DFT results

With PBE+D3(BJ), we obtain for the Cu (001) surface (Fm-3m) (10.7 Å thick) a surface formation energy of 2.36 J m-2. Experimentally, Cu (Fm-3m) has a mean surface energy of 1.7 J/m² (approximate, solid-vapour).
Calculations on the Hg5SSe2Te2 (11-20) surface (R3m) (8.8 Å thick) with DFT (r2SCAN) (remark: doubtful: it includes the strain energy of another functional's geometry) yield a surface formation energy of 0.11 J m-2.
Calculations on NiCoGeSi (Pmc21) with DFT (PBE) yield a mean atomic volume of 12.8 Å³ per atom.
With DFT (PBEsol), we obtain for the beta-SiC (110) surface (H-passivated thin film, t = 9.2 Å) an ionization energy of 5.09 eV.